Computed values

SrCu2Ga [R-3m] by DFT-r2SCAN -> formation enthalpy -0.3 eV per atom
InGaP2 [P3m1] by DFT (LDA) -> formation enthalpy -0.3 eV per atom